Computed values

## amorphous form of InGaZnO4, O atom (bonded to 1 In, 1 Ga and 1 Zn; 2.94 Å from the defect) at an O vacancy holding one H (charge +1; as H on metal; the missing O was bonded to 2 In, 1 Ga and 1 Zn; nearest metals Ga at 1.7 Å, In at 2.4 Å, Zn at 2.6 Å, In at 2.8 Å and Zn at 3.2 Å)
LAK on r2SCAN geometries results
remark: such values missed their lab check; a learned potential made the glass
¹⁷O quadrupolar coupling constant C_Q: 5.37 MHz

## AlF3 adsorbed on bare Cu(111), coverage 1.14 per nm², intact
r2SCAN+rVV10 results
q_ads (Bader, net): -0.12 e
change in surface work function due to the adsorbate: 0.86 eV